We ran HSE06+BSE on tetragonal Li$_2$RbSeCl (#107) (on the lattice of CsLi2SeCl) and found that its E$_b$^exc of the direct-exciton ground state is 0.687 eV, its spectral position of the lowest-energy bright exciton is 3.106 eV and its refractive index at 589 nm including excitonic effects is 2.016.

When PbCu2O3 (Cmmm) is calculated with DFT-PBEsol, the bulk elastic modulus is 107 GPa.

When orthorhombic Al$_2$GaBSb$_4$ (#25) is calculated with PET-OMat-S (machine-learned potential), the mean atomic volume is 27 Å^3/atom.

When orthorhombic ZrHfGe$_2$Sb$_2$ (#74) is calculated with r2SCAN+SOC, the mean atomic volume is 21 Å^3/atom.

When orthorhombic PtCoWTi (#47) is calculated with DFT-PBEsol, the density of electronic states g(E) within roughly 0.4 eV on either side of the Fermi level is 0.867 states/eV per atom.

We ran DFT-HSE06 on orthorhombic W$_2$Nb$_2$VTaC$_6$ (#38) and found that its E$_{form}$ is -0.3 eV per atom.

We ran PBEsol+U on tetragonal Mn$_3$Ca$_2$As$_2$O$_2$ (#119) and found that its net spin moment is 0.5 μ_B/atom.

When tetragonal GaFe$_7$ (#139) is calculated with DFT-PBEsol (remark: doubtful: two programs disagree under PBEsol), the elastic stiffness c12 is 8.49 GPa.

When Cu2PS4 (I-42m) is calculated with DFT-r2SCAN, the mean atomic volume is 19 Å^3/atom.

We ran DFT-r2SCAN on rhombohedral Cd$_2$TlBO$_3$BrCl (#146) and found that its mean atomic volume is 26 Å^3/atom.

We ran DFT-r2SCAN on rhombohedral Ni$_3$Ba (#166) (+1% uniaxial strain along [0001]) and found that its density of electronic states g(E) within roughly 0.2 eV on either side of the Fermi level is 0.822 states/eV per atom, its mean carrier speed at the Fermi energy is 3.152 10⁵ m/s, its ΔE vs. the undeformed cell is 0.754 meV per atom and its σ (uniaxial, tension positive) is 1.243 GPa.

We ran DFT-HSE06 on trigonal PdCo$_5$ (#164) (at 15 GPa) and found that its calculated band gap is 0.0 eV.